1. Hf₂Ti₂C₃ [C2/m]: r2SCAN bulk modulus 195 GPa
2. Nb₂V₃Ga [P6₃/mmc]: r2SCAN lightness in the CIE L*a*b* color space 80, a* 1, CIE 1976 b* coordinate 1, metric chroma C*_ab 1